Calculated properties

α-cristobalite SiO₂(101) surface with 4.9 single silanol groups per nm², band of the C-H stretch of CH bonded to two C and O (2 modes per cell) at the reacting site after the step O-SiMe3* + [AlMe2(OiPr)]2 → O-Al2Me3(OiPr)2* + SiMe4 (earlier: SiMe3(NMe2) binds at O-H and loses NMe2 as HNMe2), 1.6 nm² surface cell
functional: r²SCAN+rVV10
remark: such values missed their lab check in r2SCAN+rVV10; the product may have lower forms
harmonic wavenumber of the band's lowest mode: 2999 cm-1
harmonic wavenumber of the band's highest mode: 3032 cm-1
harmonic wavenumber (as seen by a field normal to the surface): 3019 cm-1
harmonic wavenumber (as seen by a field parallel to the surface): 3010 cm-1